Simulation summary

r2SCAN+rVV10 run on BaSn2O2(OH)2 (space group P21/m) finished: electrons per atom (filled shells, Ba 5p) = 5.9, band centre from the valence band top (filled shells, Ba 5p) = -11.58 eV, electrons per atom (filled shells, Sn 5s) = 1.4, band centre from the valence band top (filled shells, Sn 5s) = -4.57 eV, electrons per atom (filled shells, Sn 5p) = 1.4, band centre from the valence band top (filled shells, Sn 5p) = -2.94 eV
r2SCAN+rVV10 run on BiP (space group C2/m) finished: electrons per atom (filled shells, Bi 6s) = 1.9, band centre from the Fermi level (filled shells, Bi 6s) = -10.79 eV, electrons per atom (filled shells, Bi 6p) = 3.0, band centre from the Fermi level (filled shells, Bi 6p) = -2.71 eV, electrons per atom (filled shells, P 3p) = 3.4, band centre from the Fermi level (filled shells, P 3p) = -4.11 eV
r2SCAN run on Ca₂Mg(CO₃)₃ (space group P31c, trigonal) finished: electrons per atom (filled shells, C 2p) = 1.4, band centre from the valence band top (filled shells, C 2p) = -5.98 eV, electrons per atom (filled shells, O 2p) = 4.9, band centre from the valence band top (filled shells, O 2p) = -3.11 eV
r2SCAN run on Na₄GeS₄ (space group P4̄2₁c, tetragonal) finished: electrons per atom (filled shells, Ge 4s) = 1.2, band centre from the valence band top (filled shells, Ge 4s) = -9.38 eV, electrons per atom (filled shells, Ge 4p) = 2.2, electrons per atom (filled shells, S 3p) = 5.0, band centre from the valence band top (filled shells, S 3p) = -1.48 eV
r2SCAN run on La₃AgGa₃Ge₂ (space group P6̄2m, hexagonal) finished: electrons per atom (filled shells, La 5d) = 2.2, band centre from the Fermi level (filled shells, La 5d) = -2.37 eV, electrons per atom (filled shells, La 4f) = 0.2, band centre from the Fermi level (filled shells, La 4f) = -1.75 eV, electrons per atom (filled shells, Ag 4d) = 9.6, band centre from the Fermi level (filled shells, Ag 4d) = -5.53 eV
r2SCAN run on AgCu₂GeSe₄ (space group I4̄2m, tetragonal) finished: electrons per atom (filled shells, Ge 4p) = 2.2, electrons per atom (filled shells, Se 4p) = 4.6, band centre from the Fermi level (filled shells, Se 4p) = -3.31 eV
r2SCAN+U run on Mg₆ZnCrO₈ (space group P4/mmm, tetragonal) finished: electrons per atom (filled shells, Zn 3d) = 9.9, band centre from the Fermi level (filled shells, Zn 3d) = -8.92 eV, electrons per atom (filled shells, Cr 3d) = 4.5, band centre from the Fermi level (filled shells, Cr 3d) = -3.62 eV, electrons per atom (filled shells, O 2p) = 5.4, band centre from the Fermi level (filled shells, O 2p) = -6.94 eV
r2SCAN run on Pb₄O(BO₃)(PO₄) (space group P2₁/c, monoclinic) finished: electrons per atom (filled shells, Pb 6s) = 1.8, band centre from the valence band top (filled shells, Pb 6s) = -5.43 eV, electrons per atom (filled shells, Pb 6p) = 1.0, band centre from the valence band top (filled shells, Pb 6p) = -3.09 eV, electrons per atom (filled shells, B 2p) = 1.0, band centre from the valence band top (filled shells, B 2p) = -4.50 eV
r2SCAN run on ZrMnP (space group P21/m) finished: electrons per atom (filled shells, Zr 4d) = 3.3, band centre from the Fermi level (filled shells, Zr 4d) = -2.82 eV, electrons per atom (filled shells, Mn 3d) = 5.8, band centre from the Fermi level (filled shells, Mn 3d) = -2.38 eV, electrons per atom (filled shells, P 3p) = 3.8, band centre from the Fermi level (filled shells, P 3p) = -4.79 eV
r2SCAN+U run on Ni₃TiSb₂(PO₄)₆ (space group R3, rhombohedral) finished: electrons per atom (filled shells, Ni 3d) = 8.2, band centre from the valence band top (filled shells, Ni 3d) = -2.50 eV, electrons per atom (filled shells, Ti 3d) = 1.9, band centre from the valence band top (filled shells, Ti 3d) = -4.56 eV, electrons per atom (filled shells, Sb 5s) = 1.3, band centre from the valence band top (filled shells, Sb 5s) = -7.37 eV
r2SCAN+rVV10 run on C₇H₇BrN₂O (space group P2₁, monoclinic) finished: electrons per atom (filled shells, C 2p) = 2.6, band centre from the valence band top (filled shells, C 2p) = -5.08 eV, electrons per atom (filled shells, H 1s) = 0.6, band centre from the valence band top (filled shells, H 1s) = -6.80 eV, electrons per atom (filled shells, O 2p) = 4.8, band centre from the valence band top (filled shells, O 2p) = -3.45 eV
r2SCAN run on SrPt₂GaSi (space group P4/nmm, tetragonal) finished: electrons per atom (filled shells, Pt 5d) = 9.1, band centre from the Fermi level (filled shells, Pt 5d) = -3.88 eV, electrons per atom (filled shells, Ga 4s) = 1.3, band centre from the Fermi level (filled shells, Ga 4s) = -6.52 eV, electrons per atom (filled shells, Ga 4p) = 2.2, band centre from the Fermi level (filled shells, Ga 4p) = -3.36 eV